Simulation summary

1. dissociation of adsorbed SiH$_{3}$SiH$_{2}$ into adsorbed SiH$_{3}$ and SiH$_{2}$ on the Si-terminated C54 TiSi$_{2}$(111) surface: r2SCAN+rVV10//rev-vdW-DF2 (remark: the same calculation in rev-vdW-DF2 missed its lab check) activation barrier from the adsorbed reactant 0.24 eV
2. Pca2₁ HfO$_{2}$ with Y on 6.25% and Ta on 6.25% of the cation sites, Hf$_{28}$Y$_{2}$Ta$_{2}$O$_{64}$ SQS (one configuration), (001) film, in-plane strain +2% biaxial, single domain, long axis labelled 1, polarization axis labelled 3 with its sense taken from the fluorite parent: PBEsol (remark: not checked against measurements) piezoelectric constant d33,f of a clamped film (along its normal) -6.00 pm/V
3. Ta–O bond cleavage in TaO(OH)$_{2}$-OTaO(OH)$_{2}$ (a cluster model of Ta$_{2}$O$_{5}$) by HF$_{2}$⁻ in aqueous solution, 3 extra explicit H2O, [etchant] = 1 M, incoming ligand coordinates to the metal first: ωB97M-V/SMD//B3LYP-D4 (remark: this method missed its lab check; rough, as its top isn't a saddle; the metal has fewer neighbors than in many solids, so may react far more easily than its film; the metal may hold too few waters; ωB97M-V's barriers on metals are below measured ones; forms with a further bridge, which can be much lower, were left out) gas-phase electronic part of the Gibbs energy barrier at 25 °C 147.1 kJ/mol, continuum solvation part of the Gibbs energy barrier at 25 °C -60.3 kJ/mol, zero-point part of the Gibbs energy barrier at 25 °C 1.3 kJ/mol, thermal enthalpy part of the Gibbs energy barrier at 25 °C -1.9 kJ/mol, entropic (-TΔS) part of the Gibbs energy barrier at 25 °C 1.1 kJ/mol
4. amorphous indium gallium zinc oxide with an atomic ratio of In:Ga:Zn = 1:1:2, O atom (neighbours Ga at 1.84 Å (which has 3 O), Ga at 1.92 Å (5 O), In at 2.21 Å (6 O); 2.84 Å from the defect) at an O vacancy (charge +1; the missing O was bonded to 1 Ga and 2 Zn; nearest metals Ga at 1.8 Å, Zn at 2.0 Å, Zn at 2.4 Å, Zn at 3.5 Å and Zn at 3.7 Å): LAK on r2SCAN geometries (remark: not checked against measurements; a learned potential made the glass; this form is never the stable one in HSE06) isotropic ¹⁷O hyperfine coupling -68.2 MHz, principal ¹⁷O hyperfine value (smallest in size) -55.5 MHz, principal ¹⁷O hyperfine value (middle in size) -56.2 MHz, principal ¹⁷O hyperfine value (largest in size) -92.9 MHz
5. anatase TiO$_{2}$ co-doped with 1 Er and 1 Ta on Ti sites per 8 formula units, lowest-energy configuration found, zero stress, space group P1, axes of the ideal anatase cell with a ≤ b: r2SCAN+rVV10 (remark: not checked against measurements) lattice constant a 3.788 Å, lattice constant b 3.842 Å, lattice constant c 10.027 Å, volume per formula unit 36.48 Å³, largest deviation of a cell angle from 90° 0.3 degrees
6. the reaction Al(Me-amd)Cl* → AlCl* + Me-amd* on Al-terminated θ-CuAl2(001), Me-amd: N,N'-dimethylacetamidinate: harmonic transition-state theory on rev-vdW-DF2 (remark: this method missed its lab check on barriers; the saddle has no imaginary mode on a rigid slab) log10 of the forward rate constant in s⁻¹ (200 °C) 8.1, log10 of the forward rate constant in s⁻¹ (300 °C) 9.2, log10 of the forward rate constant in s⁻¹ (400 °C) 9.9, log10 of the backward rate constant in s⁻¹ (300 °C, per site at unit coverages) 11.2
7. amorphous indium gallium zinc oxide with an atomic ratio of In:Ga:Zn = 1:4:1, O atom (neighbours Ga at 1.84 Å (which has 4 O), Ga at 1.89 Å (3 O), In at 2.13 Å (6 O); 3.03 Å from the defect) at an O vacancy (charge +1; the missing O was bonded to 1 In and 2 Ga; nearest metals Ga at 1.8 Å, Ga at 2.0 Å, In at 3.1 Å, Ga at 3.2 Å and Zn at 3.3 Å): r2SCAN (remark: not checked against measurements; a learned potential made the glass; this form is never the stable one in HSE06) isotropic ¹⁷O hyperfine coupling -66.0 MHz, principal ¹⁷O hyperfine value (smallest in size) -53.4 MHz, principal ¹⁷O hyperfine value (middle in size) -53.7 MHz, principal ¹⁷O hyperfine value (largest in size) -90.9 MHz
8. germanium-I, Al$_{i}$, defect charge +1, concentration 1e20 cm⁻³, carrier-phonon scattering not included: PBEsol (partly with r2SCAN force constants) + T-matrix and Boltzmann transport (remark: the same calculation in r2SCAN missed its lab check on dopants that give free carriers; from a small supercell, whose images affect the defect strongly; the host's gap nearly or wholly closes in this functional) lattice thermal conductivity at 300 K (with only the defect's force-constant change, as if it had no mass) 36.8 W/(m K)
9. the gas-phase dissociative electron attachment e⁻ + GeHFCl2 → GeFCl2⁻ + H: CCSD(T)//ωB97X-D3(BJ) (remark: not checked against measurements) thermochemical threshold energy at 0 K -0.34 eV
10. third transition state in the aqueous oxidation of the Ge-Si bond of GeH(SiH3)(OH)-SiH3 (a cluster model of SiGe) by H2O2, 3 further explicit waters, etchant at 1 mol/L, multistep oxidation; at this point: Ge-O forms and O-O breaks: B3LYP-D4/C-PCM Ge-Si distance (bond to the leaving group) 4.877 Å, magnitude of the imaginary frequency 377 cm-1, Ge-O distance (forming bond) 2.685 Å, angle between the forming bond and the bond to the leaving group 21 degrees
11. the gas-phase dissociation Si(SiH3)Cl3 → SiCl3 + SiH3: CCSD(T)//ωB97X-D3(BJ) (remark: not checked against measurements) bond dissociation energy at 0 K 3.33 eV
12. P21/c ZrO$_{2}$ with 12.5% of the cations replaced by Te, zero stress, one Zr$_{28}$Te$_{4}$O$_{64}$ special quasirandom structure (SQS): HSE06 (remark: not checked against measurements) theoretical band gap (counting any defect levels) 4.0 eV
13. hydroxylated m-HfO$_{2}$($\bar{1}$11) with terminal and bridging OH coverages of 2.3 and 2.3 nm⁻², intact adsorbed AlMe3, adsorbed at an areal density of 0.76/nm²: r2SCAN on r2SCAN+rVV10 geometries shift of the vacuum level by the adsorbate (relative to the adsorbate-free surface) 0.16 eV
14. titanium (Ti) [P6$_{3}$/mmc, No. 194], O$_{i}$, lowest-energy site, O coordinated by 6 Ti: r2SCAN Bader charge of O -1.48 e, Bader volume of O 9.5 Å³
15. Ge–Si bond cleavage in Ge(SiH$_{3}$)(OH)$_{2}$-SiH$_{3}$ (a cluster model of SiGe) by HF in aqueous solution, adduct-free direct alternative to the lowest reaction path identified, at 1 M etchant with 3 more explicit waters: DLPNO-CCSD(T)/CBS//B3LYP-D4 plus ωB97M-V/SMD solvation (remark: this method missed its lab check; ωB97M-V's barriers for Ge and SiGe are far above those from measured etch rates) Gibbs energy barrier at 25 °C (largest rise from the reactants or any minimum reached first) 163.2 kJ/mol
16. the gas-phase reaction TiCl3(O2CH) → TiCl3 + O2CH: PBE0-D3(BJ) (remark: not checked against measurements) bond dissociation enthalpy at 298 K 360.2 kJ/mol, reaction entropy at 298 K and 1 bar 177 J/(mol K)